compound  space group  system  theory  remark  result
amorphous HfO2 film on amorphous In3GaZn2O8  -  In atom (bonded to 5 O at 2.05 to 2.32 Å and 1 H at 2.13 Å; bonded to the added H; 3.3 Å into the amorphous In3GaZn2O8 from the interface) at an O vacancy with added 2 H (charge +2; 1.3 Å into the amorphous In3GaZn2O8 from the interface) in a stack  HSE06 ΔSCF  atoms' shifts narrowly missed their lab check; one small model of the interface  In 3d binding energy shift with respect to the same atom without the defect 0.49 eV
rutile SnO2  P42/mnm  point defect Pd_Sn, charge +1, spin 1/2, about C2v symmetry, nucleus: Sn with 6 O at 2.06 to 2.07 Å, 3.71 Å from the atom with the most spin, mean of 2 alike  HSE06 hybrid DFT  the isotropic part lacks core polarization  principal ¹¹⁹Sn hyperfine coupling constant of smallest magnitude 2.88 MHz; A(¹¹⁹Sn) principal value (middle in magnitude) 4.35 MHz; principal ¹¹⁹Sn hyperfine coupling constant of largest magnitude 4.35 MHz
InAs (110) surface, no adsorbates  -  etch step (*As)(*AsH)(*F)InF2 → the surface without it + InF3(g) (InF3 leaving; once the site has reacted with 3 HF), in-plane supercell area: 1.57 nm2  rev-vdW-DF2//r2SCAN+rVV10  not checked against measurements; it's only for a move to another site; the saddle may be that of another motion  forward activation energy 0.63 eV; backward barrier from an intermediate 0.59 eV; largest cumulative energy rise from any state to a later one on the reaction and desorption pathway 2.11 eV
MgZnO2 (Pmc2₁) with 6.25% In substitution for Mg (1.3×10²¹ cm⁻³)  -  ordered alloy, neutral dopants in a periodic supercell, undoped r2SCAN lattice parameters, without SOC  r2SCAN meta-GGA  the same calculation in HSE06 missed its lab check  calculated energy gap change due to doping, between the band edges of host character -0.258 eV
Si-C oxidation in Si(OSiH3)2(OH)-CH3 (carbon-doped oxide low-k cluster model) by H2O2 with F⁻, aqueous  -  stepwise oxidation mechanism, with 3 additional explicit waters, etchant as a preformed complex at 1 M  ωB97M-V/C-PCM//B3LYP-D4  this method missed its lab check; in ωB97M-V/SMD it lies below a neighboring minimum, so is no barrier from that side  ΔG_TS1 referenced to the separate reactants (Si–O bond making and H transfer, T = 25 °C) 68.3 kJ/mol
oxidative addition reaction NiCl2 + HI → NiHCl2I in the gas phase  -  -  ωB97M-V//ωB97X-D3(BJ)  this method missed its lab check on transition metals' reaction enthalpies; spin-contaminated; a species has a lower, rearranged form  298 K reaction enthalpy 134.5 kJ/mol; ΔG_rxn (100 °C, 1 bar) 180.4 kJ/mol; ΔG_rxn (200 °C, 1 bar) 192.8 kJ/mol; ΔG_rxn (300 °C, 1 bar) 205.0 kJ/mol; ΔG_rxn (400 °C, 1 bar) 217.2 kJ/mol
SiH2(NEt2)2 adsorbed on bare Pd(111)  -  coverage 0.61 per nm², reacted: split into SiC8H21N2 (on Pd) and H (on Pd), 1 Si-H bond opened  vdW-DF2  the same calculation in r2SCAN+rVV10 missed its lab check; other products may be lower  energy of reactive adsorption from the gas phase, negative for exothermic adsorption -1.88 eV
RhH(CO)4(ads) → Rh(CO)4(ads) + H(ads) on Rh(111) at a CO precoverage of 7.9 nm⁻²  -  periodic surface cell of 1.01 square nanometres  harmonic transition-state theory on rev-vdW-DF2  this method missed its lab check on clean surfaces' barriers; a bond is so stretched that an adsorbate may be little more than its pieces; a ligand is bound by another atom than usual; a pose with a barely broken bond is lower; an adsorbed state may be short-lived; only an estimate, as no saddle converged; may be too fast, as any rise to the separated fragments isn't counted  log10 k_fwd (s⁻¹) at 200 °C 12.6; log10 k_fwd (s⁻¹) at 300 °C 12.9; log10 k_fwd (s⁻¹) at 400 °C 13.0
amorphous HfO2 layer between (110)-oriented tungsten electrodes with an additional 6.2 oxygen atoms per square nanometre  -  added Al atom (bonded to 1 O at 1.82 Å and 7 W at 2.65 to 3.05 Å; in the electrode's outer plane) at Al on W's site (in the electrode's outer plane) in a stack  PBEsol ΔSCF on r2SCAN geometries  atoms' shifts narrowly missed their lab check; one small model of the interface; the stack has a lower, rebuilt form; the oxide's binding energies are probably too high  Al 2p CEBE (zero at EF, scale calibrated to one measured line) 73.05 eV
amorphous 1:3:2 indium-gallium-zinc oxide  -  Ga atom (bonded to 4 O; 3.08 Å from the defect) at an O vacancy holding two H (charge 0; as two H on metals; the missing O was bonded to 2 Ga and 2 Zn; nearest metals Zn at 1.9 Å, Ga at 2.0 Å, Ga at 2.1 Å, Zn at 2.4 Å and Zn at 3.4 Å)  r2SCAN meta-GGA  not checked against measurements; a learned potential made the glass; with the core hole its sign may differ  initial-state gallium 1s core-electron binding energy minus its mean value in the film without defects 0.17 eV; Ga 1s binding energy shift in the initial-state approximation, relative to the same atom without the defect 0.07 eV
anatase TiO2 co-doped with 1 B substituting for Ti and 1 interstitial H per 16 formula units  -  most stable of the configurations tested, unstressed, P1 space group, axes in the ideal anatase setting with a ≤ b  PBEsol on r2SCAN+rVV10 geometries  this method missed its lab check  clamped-ion permittivity ε∞,a 6.59; electronic dielectric constant ε∞ along b 6.45; optical permittivity ε∞ along c 5.94
trigonal Nb2N  P-31m  point defect Os_N, lowest-energy inequivalent site, rich limits bounded by the elemental phases or spontaneous vacancy formation, competing compounds not considered  RPBE on r2SCAN geometries  not checked against measurements  Os impurity formation energy in the Nb-rich limit, referenced to bulk Os 4.26 eV; Os impurity formation energy in the N-rich limit, referenced to bulk Os 6.69 eV
amorphous Ga-Zn-O with Ga:Zn = 1:1  -  Ga atom (neighbours O at 1.82, 1.84, 1.85 and 1.85 Å; nearest metal Ga at 2.94 Å; 2.8 Å from the defect) at interstitial H (charge +1; as a hydroxyl; nearest metals Ga at 2.4 Å, Zn at 2.7 Å, Ga at 2.8 Å, Zn at 2.8 Å and Ga at 3.4 Å)  r2SCAN meta-GGA  such values missed their lab check; a learned potential made the glass  quadrupole interaction constant C_Q of the ⁷¹Ga nucleus 4.8 MHz; EFG tensor asymmetry 0.36
Zn2SnO4  P4122  Be on Sn's site  G0W0@r2SCAN + r2SCAN relaxation energies  the host's gap may be too narrow; the carriers probably lie mostly on the host's atoms; not converged with the cell's size; not checked against measurements  transition level ε(+2/+1) measured from the VBM 1.28 eV; transition level ε(-1/-2) measured from the VBM 1.49 eV
α-cristobalite SiO2(101) with 4.9 single silanols per nm²  -  band of the bend of OH bonded to Ga and Hf (mixed with the Hf-O stretch of O bonded to Ga and Hf; Hf-O stretch of OH bonded to Hf; one mode per cell) at the reacting site after the step Hf-O-H* + GaMe3 → Hf-O-GaMe2* + CH4 (earlier: HfCl4 binds at O-H and loses Cl as HCl, then H2O replaces the grafted group's Cl with OH, releasing HCl (three times)), 1.6 nm² cell  DFT (PBEsol)  not checked against measurements; the product may have lower forms  infrared intensity per cell for polarization perpendicular to the surface 4.7 km/mol
otherwise clean GaP(110) surface  -  reaction Ga(CH3)2* → GaCH3* + CH3* (decomposition of an adsorbed fragment; the group's CH3 moves to a surface Ga atom that is bonded to its site, and its Ga atom bonds to a surface Ga atom that is bonded to its site) at two bonded surface atoms (Ga-CH3 and P-Ga(CH3)2), computational cell spanning 1.25 nm^2  r2SCAN+rVV10  charges from the smooth valence density  Bader charge QB (reacting P, TS) -0.92 e; Bader charge QB (reacting C, TS) -0.50 e
4H-SiC  P63mc  nearest-neighbor V_C–V_Si pair, minimum-energy configuration at every charge state  r2SCAN meta-GGA  the spin is unsure; not checked against measurements  lowest principal value of the defect elastic dipole, q = +1, Fermi energy at the valence-band maximum (expansion positive) -3.1 eV; intermediate principal double-force moment of the defect (elastic dipole, positive = expansive), charge +1, Fermi level at the top of the valence band 0.3 eV; elastic dipole tensor, max. principal value (q = +1, EF at VBM, > 0 for expansion) 5.0 eV
Y interstitial in a-ZrO2  -  net charge +3, Fermi energy at midgap, cell average over ground-state sites  r2SCAN meta-GGA  not checked against measurements; a learned potential made the glass  E_sol (ref. bulk Y) -6.38 eV; E_sol vs. isolated Y atom -10.49 eV
HOAc-aided hydrolytic cleavage of Si-O in SiF3-OSiH3 in water, SiF3-OSiH3 being a cluster model of SiO2  -  with 3 extra explicit water molecules and 1 M etchant, via an associative route  LC-ωPBE-D3(BJ)/SMD//B3LYP-D4  this method missed its lab check  Gibbs free energy of the fourth transition state (Si-O bond cleavage) relative to the separated reactants at 25 °C 27.1 kJ/mol; ΔGPC relative to isolated reactants (T = 25 °C) 17.4 kJ/mol
Al2O3/As-terminated In0.5Ga0.5As(001)  -  As atom (bonded to 1 Ga at 2.42 Å, 2 Al at 2.45 to 2.63 Å and 1 In at 2.63 Å; 3.7 Å from the defect's centre; 1.0 Å into the In0.5Ga0.5As from the interface) at a regular As-As bond with added F (charge -1; 0.2 Å into the In0.5Ga0.5As from the interface) in a stack  r2SCAN ΔSCF on HSE06 geometries  atoms' shifts narrowly missed their lab check; one small model of the interface; the alloy is an ordered stand-in; the passivant doesn't stay bonded at the defect  As 3d binding energy shift with respect to the same atom without the defect -0.77 eV
[In(C3H4N2)3(H2O)3]3+ in water  -  octahedral, singlet, ligand bound by 3 ring N, protonated at ring N ×3; ligand, in any protonation state: imidazole  B3LYP-D4/C-PCM with no outer waters  -  highest harmonic vibrational frequency 3806 cm^-1
gaseous 1-methylcyclopentadiene (MeCpH)  -  C atom (bonded to 3 C), isolated molecule  CCSD(T) with a fixed core hole on r2SCAN+rVV10 geometries  -  C 1s chemical shift referenced to the carbon atom bonded to 4 H in the free CH4 molecule -0.73 eV
cubic BAs  -  nearest-neighbor As_B–H_i pair, defect charge of -1  r2SCAN meta-GGA  such values missed their lab check; one k-point can split like atoms by about 0.3 eV  initial-state As 3d core-level shift (CLS) in binding energy vs. pristine bulk, mean over 2 atoms 4.6 Å from the defect centre -0.34 eV
the aqueous cleavage of the Si-Si bond of SiH-Si at a corner of a ten-atom cage cut from silicon and capped with H, as on a (111) face (a cluster model of silicon) by HF with H3O⁺  -  3 further explicit waters, etchant at 1 mol/L, its parts already together, direct path with no adduct  ωB97M-V/SMD//B3LYP-D4  this method missed its lab check  electronic energy of the reactant complex relative to the isolated reactants -23.0 kJ/mol; electronic energy of the transition state relative to the separated reactants (Si-F forms, Si-Si breaks and 3 H transfers) 96.6 kJ/mol; Eel(product complex) − Eel(separated reactants) -75.3 kJ/mol